When the Hf4ZnPb2C2(0001) surface (R3m) is calculated with r2SCAN, the surface energy per unit area is 0.10 J/m^2. We ran r²SCAN+rVV10 on the Ag5Bi4S9(110) surface (I4/mmm) and found that its surface energy per unit area is 0.49 J/m^2. We ran r2SCAN on the Hf3Ge2B4(0001) surface (P-3m1) and found that its surface energy per unit area is 0.63 J/m^2. When the Hg3Ti6N4(0001) surface (R-3m) is calculated with PBEsol, the surface energy per unit area is 0.84 J/m^2. We ran r²SCAN+rVV10 on the (0001) surface of BaThO3 (R-3) and found that its surface energy per unit area is 0.69 J/m^2. We ran r2SCAN on the AgCu2PSe4(101) surface (I-42m) and found that its surface energy per unit area is 0.31 J/m^2. We ran r2SCAN on the (01-15) surface of Ti3W10C13 (R-3m) and found that its surface energy per unit area is 3.53 J/m^2. We ran r2SCAN on the Ti2Cu2P3(01-18) surface (R-3m) and found that its surface energy per unit area is 0.80 J/m^2. We ran r2SCAN on the (110) surface of orthorhombic CaVO3 (Pnma) (remark: perhaps lowered by a distortion) and found that its surface energy per unit area is 1.05 J/m^2. We ran r2SCAN on the HgIn14Ge6S28(102) surface (P1) and found that its surface energy per unit area is 0.30 J/m^2. We ran r2SCAN on the Os3Ir(0001) surface (P6_3/mmc) and found that its surface energy per unit area is 2.70 J/m^2. We ran r2SCAN on the (0001) surface of beta-HfNBr (R-3m) and found that its surface energy per unit area is 0.02 J/m^2. We ran r2SCAN on the MnNi5Ge3(11-22) surface (P6_3/mcm) and found that its surface energy per unit area is 1.40 J/m^2. We ran r2SCAN on the W3Ni4Pd4(113) surface (C2/m) (NSP calculation) and found that its surface energy per unit area is 2.27 J/m^2. We ran PBEsol on the Th2Cr2C3(20-1) surface (C2/m) (NSP calculation) and found that its surface energy per unit area is 2.15 J/m^2. When the Bi8In3IrTa3SbO28(011) surface (P1) is calculated with r2SCAN (remark: may be polar), the surface energy per unit area is 0.90 J/m^2. We ran r2SCAN on the (10-14) surface of KNdTe2 (R-3m) and found that its surface energy per unit area is 0.30 J/m^2. We ran r²SCAN+rVV10 on the BaSi7P10(001) surface (P1) and found that its surface energy per unit area is 0.96 J/m^2. When the (010) surface of Zn26SnTe27 (Cm) is calculated with r²SCAN+rVV10, the surface energy per unit area is 0.39 J/m^2. When the Li13Zn11N12(011) surface (P1) is calculated with r2SCAN, the surface energy per unit area is 0.86 J/m^2. When the Zn7AuTa16O48(100) surface (C2/m) is calculated with r2SCAN, the surface energy per unit area is 1.12 J/m^2. We ran r²SCAN+rVV10 on the Ac2IrN3(101) surface (Immm) and found that its surface energy per unit area is 1.60 J/m^2. When the CsLi2Sb(0001) surface (P-3m1) is calculated with r²SCAN+rVV10, the surface energy per unit area is 0.07 J/m^2. When the (102) surface of Sr2Ca3CdO6 (Fddd) is calculated with r2SCAN, the surface energy per unit area is 0.81 J/m^2.